First-principles data

With r2SCAN meta-GGA, we obtain for Ti$_{4}$LiAg (space group P4/mmm) a formation energy of 0.05 eV/atom.
Calculations on Sr$_{2}$AgAuPSb (space group Cm) with r2SCAN meta-GGA yield a formation energy of -0.91 eV/atom.
With PBEsol+D3(BJ), we obtain for SnBr$_{2}$I$_{2}$ (space group C2/c) a formation energy of -0.86 eV/atom.
With r2SCAN+SOC, we obtain for Ta3Pt4Cu (space group Pmmm) a formation energy of -0.52 eV/atom.
With TPSS, we obtain for CaAu$_{2}$Sn$_{2}$ (space group P2$_{1}$/m) (remark: doubtful: it includes the strain energy of another functional's geometry) a formation energy of -0.48 eV/atom.
Calculations on BaCaPd$_{2}$O$_{6}$ (space group Amm2) with r2SCAN+D3(BJ) yield a formation energy of -1.59 eV/atom.
With SG4, we obtain for CuPt-ordered Ga$_{2}$AsSb a formation energy of -0.14 eV/atom.
Calculations on LiAsF$_{6}$ (space group C2/m) with r2SCAN meta-GGA yield a formation energy of -2.58 eV/atom.